{"compound": "monoclinic SrSiN2", "space_group": "P21/c", "method": "DFT (PBE)", "energy of formation [eV/atom]": -1.2}
{"compound": "tetragonal Zn2Co2Th", "space_group": "I4/mmm", "method": "r2SCAN meta-GGA", "energy of formation [eV/atom]": -0.1}
{"compound": "trigonal AlCu2ScLi2", "space_group": "P3m1", "system": "nonmagnetic calculation", "method": "DFT (PBE)", "energy of formation [eV/atom]": -0.2}
{"compound": "hexagonal AlIrU", "space_group": "P-62m", "method": "r2SCAN meta-GGA", "energy of formation [eV/atom]": -0.8}
{"compound": "KMnBr3", "space_group": "I4/mcm", "method": "r2SCAN+U+rVV10", "energy of formation [eV/atom]": -1.5}
{"compound": "tetragonal ZrFe3Sr4O12", "space_group": "P4/mbm", "method": "r2SCAN+U", "energy of formation [eV/atom]": -2.6}
{"compound": "orthorhombic Cu3KSe3", "space_group": "Fmmm", "method": "r2SCAN+rVV10", "energy of formation [eV/atom]": -0.5}
{"compound": "cubic CdAg6O8", "space_group": "Fm-3m", "method": "r2SCAN meta-GGA", "energy of formation [eV/atom]": -0.3}